Relaxed structures from a DFT study of one Pd atom on free-standing monolayer 1H-MoS2 with one S vacancy in the upper face, at 6% biaxial tension

They can include metastable forms and reference structures, such as a clean host or a free molecule. Learned potentials proposed many of the starting structures, and made any amorphous part.

A slab (Mo27PdS53, net moment 2 μB), relaxed in r2SCAN+rVV10:
81
Lattice="15.1323 8.7367 0 -15.1323 8.7367 0 0 0 17" pbc="T T F"
S -5.057 2.918 7.017
S -1.71 3.02 6.977
S 1.75 3.022 6.976
S -10.036 5.793 7.012
S -6.702 5.815 7.01
S 0.02 5.849 7.012
S 6.742 5.815 7.011
S -3.362 5.857 7.005
S 3.402 5.858 7.005
S -11.622 8.706 6.977
S -8.338 8.718 7.005
S -5.025 8.724 7.011
S -1.666 8.725 7.01
S 1.705 8.726 7.01
S 5.064 8.724 7.011
S 8.377 8.718 7.005
S 11.661 8.705 6.977
S -6.705 11.632 7.011
S -3.374 11.596 7.005
S 0.019 11.598 7.018
S 3.412 11.597 7.005
S 6.744 11.632 7.01
S -10.036 11.656 7.018
S -1.744 14.445 6.976
S 1.781 14.447 6.976
S -5.057 14.53 7.012
S -15.112 8.724 7.66
Mo -1.929 1.112 8.431
Mo -13.163 9.852 8.431
Mo 0.018 15.209 8.431
Mo -6.721 3.879 8.512
Mo -3.373 3.938 8.509
Mo 0.02 3.921 8.505
Mo 3.413 3.939 8.51
Mo -11.706 6.757 8.505
Mo -8.363 6.781 8.512
Mo -5.032 6.796 8.517
Mo -1.673 6.804 8.512
Mo 1.712 6.805 8.512
Mo 5.071 6.797 8.518
Mo 8.402 6.782 8.512
Mo -9.995 9.687 8.509
Mo -6.69 9.694 8.518
Mo -3.352 9.681 8.518
Mo 0.02 9.678 8.512
Mo 3.391 9.682 8.518
Mo 6.73 9.694 8.517
Mo 10.035 9.687 8.509
Mo -1.706 12.546 8.509
Mo 1.744 12.547 8.509
Mo -8.372 12.616 8.512
Mo -5.038 12.586 8.512
Mo 5.077 12.587 8.512
Mo -3.387 15.493 8.505
S -5.046 2.912 10
S -1.699 2.952 10.001
S 1.739 2.954 10.002
S -10.046 5.799 10.005
S -6.705 5.813 10.02
S -3.359 5.848 10.021
S 0.02 5.838 10.004
S 3.399 5.849 10.021
S 6.744 5.814 10.02
Pd -15.107 8.72 9.954
S -11.686 8.731 10.001
S -8.349 8.72 10.021
S -5.025 8.724 10.024
S -1.664 8.724 10.02
S 1.703 8.725 10.02
S 5.064 8.725 10.024
S 8.388 8.72 10.021
S 11.725 8.73 10
S -10.047 11.649 10.001
S -6.705 11.634 10.02
S -3.367 11.604 10.021
S 0.019 11.611 10
S 3.406 11.605 10.021
S 6.745 11.635 10.02
S -5.047 14.535 10.004
S -1.689 14.488 10.001
S 1.727 14.49 10

A slab (Mo27PdS53), relaxed in r2SCAN+rVV10:
81
Lattice="15.1323 8.7367 0 -15.1323 8.7367 0 0 0 17" pbc="T T F"
Pd -0.018 15.884 6.435
S -1.727 3.022 7.512
S 1.727 3.023 7.512
S -3.379 5.864 7.546
S 3.379 5.865 7.546
S -11.657 8.725 7.514
S -8.364 8.735 7.546
S -1.687 8.735 7.55
S 1.687 8.735 7.549
S 8.364 8.734 7.546
S 11.657 8.724 7.515
S -3.399 11.61 7.544
S 3.397 11.611 7.543
S -1.798 14.468 7.498
S 1.793 14.47 7.496
S -5.073 2.933 7.558
S 5.073 2.934 7.559
S -10.05 5.813 7.555
S -6.72 5.829 7.552
S 0 5.849 7.554
S 6.72 5.829 7.553
S 10.049 5.812 7.556
S -5.047 8.735 7.553
S 5.047 8.735 7.552
S -6.726 11.647 7.554
S -0.001 11.613 7.553
S 6.726 11.648 7.552
S 0 0.01 8.146
Mo -1.908 1.117 8.96
Mo 1.908 1.117 8.959
Mo 0 3.916 9.05
Mo -11.718 6.787 9.046
Mo 11.716 6.786 9.048
Mo -10.027 9.705 9.048
Mo 0 9.69 9.048
Mo 10.026 9.705 9.049
Mo -1.73 12.557 9.046
Mo 1.728 12.558 9.044
Mo -0.002 15.231 8.974
Mo -6.739 3.893 9.054
Mo -3.387 3.943 9.052
Mo 3.386 3.944 9.051
Mo 6.738 3.894 9.055
Mo -8.382 6.798 9.055
Mo -5.049 6.807 9.059
Mo -1.691 6.811 9.052
Mo 1.691 6.812 9.052
Mo 5.049 6.807 9.059
Mo 8.381 6.798 9.056
Mo -6.713 9.709 9.059
Mo -3.373 9.694 9.057
Mo 3.373 9.695 9.056
Mo 6.713 9.709 9.058
Mo -5.058 12.603 9.056
Mo 5.057 12.604 9.054
S -5.062 2.925 10.544
S -1.716 2.947 10.542
S 1.716 2.947 10.542
S 5.061 2.925 10.545
S -10.064 5.82 10.549
S 0 5.841 10.546
S -11.728 8.763 10.537
S 11.727 8.762 10.538
S 0 11.626 10.536
S -1.711 14.51 10.536
S 1.71 14.511 10.535
S -6.722 5.827 10.563
S 6.721 5.828 10.564
S 10.063 5.819 10.551
S -3.374 5.855 10.564
S 3.374 5.856 10.563
S -8.376 8.737 10.563
S -5.045 8.736 10.565
S -1.682 8.736 10.558
S 1.682 8.736 10.558
S 5.044 8.737 10.564
S 8.375 8.738 10.563
S -6.726 11.649 10.564
S -3.384 11.618 10.563
S 3.383 11.619 10.561
S 6.725 11.649 10.562

A slab (Mo27PdS53), relaxed in r2SCAN+rVV10:
81
Lattice="15.1323 8.7367 0 -15.1323 8.7367 0 0 0 17" pbc="T T F"
Pd -0.001 1.656 6.657
S -1.827 3.069 7.204
S 1.825 3.069 7.204
S -6.741 5.836 7.327
S 6.739 5.836 7.327
S -3.412 5.891 7.307
S -0.001 5.877 7.284
S 3.409 5.891 7.307
S -11.635 8.707 7.264
S -8.364 8.735 7.319
S -5.06 8.744 7.325
S -1.693 8.744 7.311
S 1.691 8.744 7.311
S 5.058 8.744 7.325
S 8.362 8.736 7.319
S 11.633 8.707 7.264
S -6.72 11.649 7.327
S -3.405 11.602 7.316
S -0.001 11.607 7.331
S 3.402 11.602 7.316
S 6.718 11.649 7.327
S -10.028 11.681 7.33
S 10.026 11.681 7.33
S -1.77 14.434 7.279
S 1.768 14.434 7.279
S -5.065 14.544 7.333
S 5.063 14.544 7.333
S -0.001 17.378 8.133
Mo -1.948 1.134 8.672
Mo 1.946 1.134 8.672
Mo -0.001 3.94 8.743
Mo -6.756 3.9 8.83
Mo 6.754 3.9 8.83
Mo -3.431 3.979 8.819
Mo 3.429 3.979 8.819
Mo -8.397 6.803 8.83
Mo -5.066 6.82 8.83
Mo -1.702 6.819 8.801
Mo 1.699 6.819 8.801
Mo 5.064 6.82 8.83
Mo 8.395 6.803 8.83
Mo -10.02 9.706 8.815
Mo -6.719 9.712 8.836
Mo -3.379 9.692 8.828
Mo -0.001 9.682 8.816
Mo 3.377 9.692 8.828
Mo 6.717 9.712 8.836
Mo 10.018 9.707 8.816
Mo -1.743 12.547 8.823
Mo 1.74 12.547 8.823
Mo -5.056 12.597 8.831
Mo 5.053 12.597 8.831
Mo -0.001 15.123 8.759
Mo -3.381 15.5 8.816
Mo 3.379 15.5 8.816
S -1.721 2.965 10.248
S 1.719 2.965 10.248
S -5.075 2.931 10.313
S 5.073 2.931 10.313
S -6.738 5.836 10.338
S -0.001 5.827 10.272
S 6.736 5.836 10.338
S -3.385 5.876 10.328
S 3.383 5.876 10.328
S -8.386 8.741 10.338
S -5.053 8.741 10.34
S -1.684 8.726 10.322
S 1.681 8.726 10.322
S 5.051 8.741 10.34
S 8.384 8.741 10.338
S -11.748 8.769 10.291
S 11.746 8.769 10.291
S -3.394 11.605 10.34
S -0.001 11.611 10.306
S 3.391 11.605 10.34
S -6.722 11.651 10.343
S 6.72 11.651 10.343
S -1.716 14.469 10.336
S 1.714 14.469 10.336
S -5.049 14.556 10.317
S 5.047 14.556 10.317

A slab (Mo27PdS53), relaxed in r2SCAN+rVV10:
81
Lattice="15.1323 8.7367 0 -15.1323 8.7367 0 0 0 17" pbc="T T F"
Pd -3.368 15.502 6.358
S 11.682 8.819 7.503
S -1.625 14.456 7.516
S -5.069 2.941 7.618
S 5.056 2.917 7.63
S -1.698 3.03 7.578
S 1.702 3 7.59
S -6.726 5.828 7.625
S 6.701 5.82 7.62
S -3.375 5.862 7.62
S 0.002 5.86 7.633
S 3.366 5.851 7.625
S -11.678 8.716 7.574
S -8.378 8.724 7.62
S -5.046 8.733 7.626
S -1.68 8.737 7.627
S 1.685 8.737 7.631
S 5.033 8.735 7.628
S 8.359 8.735 7.607
S -6.739 11.629 7.62
S -3.376 11.615 7.611
S 0.016 11.609 7.626
S 3.378 11.624 7.625
S 6.72 11.649 7.623
S -5.135 14.501 7.57
S 1.736 14.487 7.582
S 5.061 14.547 7.628
S 0.01 0.019 7.917
Mo -1.855 1.085 9.011
Mo -13.27 9.789 9.034
Mo 0.033 15.38 9.032
Mo -6.737 3.89 9.123
Mo -3.377 3.93 9.115
Mo -0.002 3.921 9.12
Mo 3.372 3.919 9.124
Mo -8.395 6.793 9.128
Mo -5.05 6.804 9.131
Mo -1.689 6.814 9.13
Mo 1.687 6.812 9.134
Mo 5.04 6.8 9.132
Mo 8.37 6.798 9.11
Mo -10.049 9.691 9.12
Mo -6.722 9.701 9.13
Mo -3.365 9.698 9.125
Mo 0.003 9.695 9.133
Mo 3.363 9.701 9.136
Mo 6.709 9.709 9.123
Mo 10.034 9.71 9.097
Mo -8.403 12.619 9.125
Mo -5.056 12.583 9.112
Mo -1.69 12.571 9.106
Mo 1.704 12.585 9.127
Mo 5.049 12.606 9.127
Mo -3.366 15.521 9.058
Mo 3.373 15.516 9.113
S 11.748 8.715 10.549
S -1.68 14.558 10.548
S -1.698 2.93 10.595
S 1.692 2.92 10.599
S -6.727 5.823 10.632
S -3.372 5.845 10.631
S -0.002 5.844 10.625
S 3.367 5.839 10.637
S 6.723 5.824 10.629
S -11.751 8.73 10.605
S -8.39 8.729 10.633
S -5.043 8.737 10.633
S -1.686 8.74 10.636
S 1.683 8.738 10.642
S 5.043 8.736 10.635
S 8.385 8.735 10.615
S -10.083 11.648 10.617
S -6.726 11.643 10.63
S -3.368 11.634 10.619
S -0.002 11.636 10.622
S 3.373 11.635 10.637
S 6.724 11.646 10.63
S 10.079 11.65 10.607
S -5.029 14.563 10.563
S 1.678 14.55 10.603
S 5.045 14.554 10.617

A slab (Mo27PdS53), relaxed in r2SCAN+rVV10:
81
Lattice="15.1323 8.7367 0 -15.1323 8.7367 0 0 0 17" pbc="T T F"
Pd -13.693 7.905 6.656
S -11.559 8.78 7.205
S 1.747 14.355 7.205
S -5.08 2.932 7.332
S 5.104 2.947 7.332
S 1.724 3.042 7.265
S -1.746 3.05 7.278
S -10.04 5.796 7.285
S -6.713 5.828 7.313
S -0.003 5.849 7.333
S 6.73 5.828 7.329
S 10.065 5.813 7.333
S -3.382 5.881 7.316
S 3.385 5.86 7.32
S -8.325 8.743 7.309
S -5.029 8.744 7.327
S -1.683 8.729 7.329
S 1.686 8.717 7.329
S 5.045 8.718 7.327
S 8.347 8.723 7.316
S 11.616 8.722 7.278
S -3.384 11.61 7.321
S -0.001 11.578 7.332
S 3.397 11.573 7.309
S 6.728 11.634 7.313
S -6.707 11.653 7.329
S -1.773 14.457 7.265
S -0.082 0.046 8.123
Mo -11.718 6.764 8.744
Mo -13.178 9.852 8.673
Mo 0.01 15.221 8.673
Mo -2.032 1.172 8.755
Mo -6.747 3.894 8.817
Mo -0.018 3.912 8.815
Mo 3.398 3.941 8.817
Mo -3.395 3.969 8.823
Mo -8.376 6.797 8.803
Mo -5.049 6.814 8.83
Mo -1.695 6.813 8.832
Mo 1.695 6.798 8.831
Mo 5.054 6.797 8.838
Mo 8.384 6.796 8.832
Mo 11.735 6.794 8.815
Mo -9.97 9.716 8.821
Mo -6.692 9.71 8.832
Mo -3.361 9.696 8.838
Mo 0.001 9.672 8.831
Mo 3.376 9.675 8.832
Mo 6.706 9.701 8.83
Mo 9.997 9.69 8.823
Mo 1.732 12.512 8.821
Mo -8.377 12.635 8.831
Mo -5.041 12.605 8.831
Mo -1.715 12.558 8.817
Mo 5.057 12.59 8.803
S -11.705 8.742 10.249
S 1.708 14.5 10.249
S -5.075 2.929 10.307
S 1.721 2.913 10.292
S -1.743 2.984 10.334
S -10.085 5.821 10.274
S -6.733 5.829 10.324
S -0.001 5.828 10.318
S 3.378 5.839 10.34
S 6.732 5.826 10.344
S 10.084 5.822 10.318
S -3.385 5.869 10.341
S -8.351 8.728 10.33
S -5.035 8.739 10.342
S -1.68 8.729 10.344
S 1.687 8.719 10.339
S 5.046 8.726 10.342
S 8.356 8.732 10.341
S 11.675 8.753 10.334
S -3.368 11.626 10.34
S 0.002 11.612 10.314
S 3.397 11.603 10.33
S -10.056 11.664 10.314
S -6.708 11.651 10.339
S 6.717 11.651 10.324
S -1.663 14.524 10.292

A slab (Mo27PdS53), relaxed in r2SCAN+rVV10:
81
Lattice="15.1323 8.7367 0 -15.1323 8.7367 0 0 0 17" pbc="T T F"
S -5.051 2.915 6.904
S -1.701 2.918 6.871
S 1.699 2.918 6.869
S 5.049 2.915 6.904
S -10.092 5.825 6.899
S -6.728 5.826 6.902
S -3.367 5.827 6.9
S -0.001 5.822 6.899
S 3.365 5.827 6.9
S 6.725 5.825 6.902
S 10.089 5.825 6.899
S -11.756 8.749 6.87
S -8.404 8.738 6.9
S -5.045 8.736 6.904
S -1.683 8.735 6.902
S 1.681 8.735 6.902
S 5.043 8.736 6.904
S 8.402 8.738 6.9
S 11.755 8.75 6.871
S -6.725 11.649 6.902
S -3.365 11.644 6.9
S -0.001 11.642 6.904
S 3.362 11.645 6.9
S 6.723 11.649 6.902
S -1.679 14.542 6.87
S 1.677 14.542 6.869
S -0.002 -0.001 6.963
Mo -1.727 0.996 8.372
Mo 1.725 0.996 8.369
Mo -6.731 3.885 8.405
Mo -3.366 3.886 8.401
Mo -0.001 3.862 8.385
Mo 3.364 3.886 8.401
Mo 6.729 3.885 8.405
Mo -11.788 6.805 8.385
Mo -8.409 6.798 8.401
Mo -5.046 6.795 8.405
Mo -1.684 6.792 8.401
Mo 1.682 6.793 8.401
Mo 5.044 6.795 8.404
Mo 8.407 6.797 8.401
Mo 11.786 6.805 8.385
Mo -10.086 9.707 8.401
Mo -6.726 9.708 8.404
Mo -3.364 9.707 8.404
Mo -0.001 9.703 8.405
Mo 3.361 9.707 8.404
Mo 6.724 9.707 8.404
Mo 10.083 9.708 8.401
Mo -5.042 12.619 8.401
Mo -1.684 12.616 8.401
Mo 1.682 12.616 8.401
Mo 5.04 12.619 8.401
Mo -0.001 15.48 8.37
S -5.048 2.914 9.902
S -1.666 2.885 9.887
S 1.664 2.884 9.886
S 5.046 2.914 9.901
S -10.104 5.833 9.891
S -6.731 5.827 9.905
S -3.362 5.824 9.905
S -0.001 5.808 9.891
S 3.361 5.824 9.904
S 6.728 5.826 9.905
S 10.102 5.832 9.892
S -11.803 8.736 9.887
S -8.409 8.736 9.904
S -5.045 8.737 9.906
S -1.682 8.732 9.905
S 1.68 8.732 9.905
S 5.043 8.736 9.906
S 8.406 8.735 9.904
S 11.8 8.736 9.887
S -3.364 11.65 9.904
S -0.001 11.646 9.902
S 3.362 11.65 9.904
S -6.722 11.651 9.905
S 6.72 11.651 9.905
S -1.667 14.589 9.886
S 1.664 14.589 9.887
Pd 0.002 17.47 10.131

A slab (Mo27PdS53), relaxed in r2SCAN+rVV10:
81
Lattice="15.1323 8.7367 0 -15.1323 8.7367 0 0 0 17" pbc="T T F"
S -3.329 6.061 6.939
S 8.226 8.6 6.939
S -4.857 2.812 7.04
S 1.724 2.969 6.965
S -1.688 3.179 6.96
S -10.032 5.799 7.007
S -6.67 5.78 7.01
S 3.375 5.836 6.992
S 6.669 5.751 6.992
S 0.05 5.946 6.986
S 11.542 8.619 6.96
S -11.665 8.715 6.958
S -8.359 8.69 6.997
S 5.022 8.722 7.004
S -5.037 8.774 7.003
S -1.639 8.833 6.992
S 1.714 8.786 6.992
S -10.076 11.608 7
S -6.746 11.606 6.992
S -3.361 11.643 6.991
S 3.433 11.641 6.997
S 6.798 11.633 7.01
S 0.048 11.669 7
S -5.119 14.468 6.986
S -1.702 14.507 6.964
S 1.759 14.492 6.957
S -15.121 8.737 7.373
Mo -13.262 9.748 8.428
Mo 0.066 15.358 8.428
Mo -2.963 1.717 8.468
Mo -6.636 3.839 8.5
Mo 3.387 3.893 8.494
Mo 0.085 4.015 8.464
Mo -3.263 4.268 8.489
Mo 8.318 6.707 8.498
Mo -11.724 6.776 8.497
Mo -8.35 6.762 8.506
Mo 5.029 6.771 8.503
Mo -5.016 6.851 8.507
Mo -1.644 6.927 8.498
Mo 1.719 6.861 8.496
Mo 9.812 9.438 8.49
Mo -10.031 9.658 8.499
Mo -6.721 9.695 8.507
Mo -3.343 9.743 8.503
Mo 3.382 9.721 8.507
Mo 6.699 9.666 8.508
Mo 0.043 9.757 8.501
Mo -8.422 12.568 8.501
Mo -5.076 12.565 8.496
Mo -1.671 12.604 8.494
Mo 1.76 12.605 8.499
Mo 5.107 12.597 8.506
Mo -3.428 15.401 8.464
Pd -0.79 0.461 9.425
S -4.823 2.792 9.928
S 1.714 2.908 9.97
S -1.644 3.107 10.005
S -10.042 5.805 9.999
S -6.667 5.775 10.001
S 3.365 5.829 10.002
S 6.673 5.75 10.01
S 0.051 5.917 9.988
S 11.628 8.616 10.004
S -11.73 8.714 9.993
S -8.368 8.695 10.014
S 5.022 8.719 10.01
S -5.033 8.776 10.009
S -1.637 8.829 10.01
S 1.709 8.779 10.012
S -10.087 11.607 9.996
S -6.742 11.614 10.012
S 3.425 11.647 10.014
S 6.804 11.634 10.001
S -3.36 11.655 10.001
S 0.043 11.679 9.996
S -5.092 14.48 9.988
S -1.655 14.545 9.969
S 1.727 14.549 9.993
S -3.314 6.05 10.061
S 8.243 8.592 10.061

A slab (Mo27PdS53), relaxed in r2SCAN+rVV10:
81
Lattice="15.1323 8.7367 0 -15.1323 8.7367 0 0 0 17" pbc="T T F"
S -3.314 6.05 6.939
S 8.244 8.592 6.939
S 1.714 2.908 7.031
S -1.644 3.108 6.995
S 6.673 5.75 6.99
S -10.043 5.805 7.001
S -6.667 5.775 6.999
S 3.365 5.828 6.999
S 0.051 5.916 7.012
S 11.629 8.615 6.996
S -11.731 8.714 7.008
S -8.369 8.695 6.986
S 5.022 8.718 6.99
S -5.034 8.776 6.991
S -1.637 8.829 6.99
S 1.709 8.779 6.988
S -10.087 11.607 7.005
S -6.743 11.614 6.989
S 3.425 11.646 6.985
S 6.804 11.633 6.998
S -3.36 11.656 6.999
S 0.043 11.679 7.004
S -5.092 14.48 7.012
S -1.654 14.546 7.03
S 1.729 14.548 7.006
S -4.823 2.793 7.072
Pd -0.786 0.47 7.574
Mo -2.961 1.718 8.532
Mo -6.637 3.839 8.5
Mo 3.387 3.893 8.506
Mo 0.085 4.014 8.537
Mo -3.262 4.269 8.511
Mo 8.318 6.707 8.502
Mo -11.724 6.775 8.503
Mo -8.351 6.762 8.494
Mo 5.029 6.77 8.497
Mo -5.016 6.851 8.493
Mo -1.644 6.927 8.503
Mo 1.719 6.86 8.504
Mo 9.813 9.439 8.51
Mo -10.031 9.657 8.502
Mo -6.722 9.694 8.493
Mo -3.343 9.743 8.497
Mo 3.382 9.72 8.493
Mo 6.699 9.665 8.492
Mo 0.043 9.757 8.499
Mo -8.423 12.568 8.5
Mo -5.077 12.564 8.505
Mo -1.671 12.604 8.506
Mo 1.76 12.604 8.501
Mo 5.107 12.597 8.493
Mo -3.428 15.401 8.536
Mo -13.262 9.747 8.573
Mo 0.069 15.358 8.57
S -15.123 8.736 9.624
S -4.858 2.811 9.96
S 1.724 2.968 10.036
S -1.688 3.181 10.041
S -10.032 5.798 9.993
S -6.67 5.78 9.99
S 3.375 5.836 10.009
S 6.669 5.751 10.008
S 0.05 5.946 10.015
S 11.544 8.619 10.039
S -11.666 8.713 10.043
S -8.359 8.689 10.003
S 5.022 8.722 9.996
S -5.037 8.774 9.996
S -1.639 8.833 10.008
S 1.714 8.786 10.008
S -10.077 11.608 10.001
S -6.747 11.606 10.008
S -3.36 11.644 10.008
S 3.433 11.64 10.002
S 6.798 11.633 9.99
S 0.048 11.669 10
S -5.119 14.467 10.015
S -1.701 14.508 10.035
S 1.759 14.491 10.042
S -3.329 6.061 10.062
S 8.227 8.6 10.061

A slab (Mo27PdS53), relaxed in r2SCAN+rVV10:
81
Lattice="15.1323 8.7367 0 -15.1323 8.7367 0 0 0 17" pbc="T T F"
Pd 0 0.001 6.87
S -5.048 2.913 7.098
S -1.665 2.883 7.114
S 1.663 2.883 7.113
S 5.046 2.913 7.097
S -10.104 5.833 7.107
S -6.731 5.826 7.094
S -3.363 5.823 7.094
S -0.001 5.807 7.107
S 3.361 5.823 7.094
S 6.729 5.826 7.093
S 10.102 5.832 7.108
S -11.804 8.736 7.113
S -8.409 8.735 7.094
S -5.045 8.736 7.093
S -1.683 8.732 7.093
S 1.68 8.732 7.093
S 5.043 8.736 7.092
S 8.407 8.735 7.095
S 11.801 8.736 7.114
S -3.364 11.65 7.094
S -0.001 11.646 7.097
S -6.722 11.651 7.093
S 3.361 11.65 7.094
S 6.721 11.651 7.094
S -1.667 14.59 7.113
S 1.664 14.59 7.113
Mo -1.726 0.996 8.631
Mo 1.725 0.996 8.631
Mo -6.731 3.885 8.594
Mo -3.366 3.886 8.598
Mo -0.001 3.863 8.615
Mo 3.364 3.886 8.598
Mo 6.729 3.885 8.594
Mo -11.788 6.805 8.615
Mo -8.409 6.798 8.598
Mo -5.045 6.795 8.594
Mo -1.684 6.792 8.597
Mo 1.682 6.793 8.597
Mo 5.043 6.795 8.594
Mo 8.407 6.797 8.598
Mo 11.786 6.805 8.615
Mo -10.085 9.707 8.598
Mo -6.726 9.707 8.594
Mo -3.364 9.707 8.594
Mo -0.001 9.703 8.593
Mo 3.361 9.707 8.593
Mo 6.724 9.707 8.594
Mo 10.083 9.707 8.599
Mo -5.042 12.619 8.598
Mo -1.684 12.616 8.597
Mo 1.681 12.616 8.597
Mo 5.04 12.619 8.598
Mo -0.001 15.48 8.63
S 15.131 8.735 10.038
S -5.051 2.915 10.095
S -1.7 2.919 10.13
S 1.699 2.919 10.13
S 5.049 2.915 10.094
S -10.091 5.825 10.1
S -6.727 5.826 10.097
S -3.367 5.827 10.099
S -0.001 5.823 10.1
S 3.365 5.827 10.098
S 6.725 5.825 10.096
S 10.089 5.825 10.1
S -11.755 8.749 10.13
S -8.404 8.738 10.098
S -5.045 8.737 10.094
S -1.683 8.735 10.096
S 1.681 8.735 10.096
S 5.042 8.736 10.094
S 8.401 8.737 10.099
S 11.754 8.749 10.13
S -6.725 11.648 10.096
S -3.364 11.644 10.098
S -0.001 11.642 10.094
S 3.362 11.644 10.098
S 6.723 11.649 10.096
S -1.679 14.541 10.129
S 1.677 14.541 10.13

A slab (Mo27S53), relaxed in r2SCAN+rVV10:
80
Lattice="15.1323 8.7367 0 -15.1323 8.7367 0 0 0 17" pbc="T T F"
S -5.075 2.931 7.023
S -1.73 2.917 6.986
S 1.681 2.917 6.987
S 5.026 2.931 7.024
S -10.119 5.845 7.015
S -6.755 5.842 7.018
S -3.394 5.839 7.014
S -0.025 5.828 7.01
S 3.344 5.839 7.014
S 6.705 5.841 7.018
S 10.07 5.845 7.015
S -1.708 8.747 7.012
S 1.658 8.747 7.012
S -11.791 8.776 6.993
S -8.432 8.756 7.018
S -5.072 8.752 7.017
S 5.022 8.751 7.017
S 8.382 8.755 7.017
S 11.741 8.776 6.992
S -6.749 11.666 7.018
S -3.391 11.658 7.011
S -0.025 11.657 7.014
S 3.34 11.658 7.011
S 6.699 11.665 7.017
S -1.708 14.558 6.979
S 1.658 14.558 6.979
S -0.025 0.014 7.118
Mo -1.742 1.015 8.499
Mo 1.692 1.014 8.5
Mo -6.755 3.901 8.521
Mo -3.391 3.9 8.519
Mo -0.025 3.866 8.492
Mo 3.342 3.9 8.52
Mo 6.706 3.902 8.522
Mo -11.817 6.824 8.5
Mo -8.436 6.815 8.517
Mo -5.071 6.811 8.518
Mo -1.708 6.804 8.511
Mo 1.659 6.804 8.511
Mo 5.021 6.81 8.519
Mo 8.386 6.815 8.517
Mo 11.767 6.825 8.5
Mo -10.112 9.726 8.523
Mo -6.751 9.724 8.52
Mo -3.388 9.72 8.516
Mo -0.025 9.716 8.513
Mo 3.338 9.72 8.515
Mo 6.701 9.723 8.519
Mo 10.062 9.726 8.522
Mo -5.064 12.636 8.515
Mo -1.709 12.63 8.51
Mo 1.659 12.63 8.51
Mo 5.014 12.636 8.514
Mo -0.025 15.484 8.471
S -5.073 2.932 10.02
S -1.688 2.905 10.002
S 1.638 2.904 10.003
S 5.024 2.932 10.021
S -10.131 5.85 10.006
S -6.756 5.843 10.02
S -3.386 5.842 10.018
S -0.025 5.816 10
S 3.337 5.842 10.018
S 6.706 5.844 10.021
S 10.082 5.85 10.006
S -1.705 8.745 10.014
S 1.655 8.745 10.014
S -11.831 8.751 10.002
S -8.432 8.752 10.021
S -5.068 8.752 10.019
S 5.019 8.752 10.019
S 8.382 8.752 10.021
S 11.78 8.751 10.001
S -6.743 11.668 10.02
S -3.386 11.663 10.016
S -0.025 11.661 10.01
S 3.336 11.663 10.016
S 6.694 11.667 10.019
S -1.691 14.6 9.998
S 1.641 14.6 9.998
